Computed values

AgSi4 (silver silicide) (Fmmm), (100) slab, 9.8 Å slab / GGA-PBEsol (remark: doubtful) / total DOS at the Fermi energy: 0.282 states/eV per atom
TiSnSe4 (P2/m) / PBE+D3(BJ) / total DOS at the Fermi energy: 0.285 states/eV per atom
γ-TiCu / GGA-PBEsol / total DOS at the Fermi energy: 0.605 states/eV per atom / mean Fermi speed: 3.781 10⁵ m/s
fcc Fe (Fm-3m), (001) surface, 7.0 Å film / GGA-PBE (remark: not the ground state; doubtful) / total DOS at the Fermi energy: 0.941 states/eV per atom / spin polarisation in the vicinity of the Fermi level: -29.99 %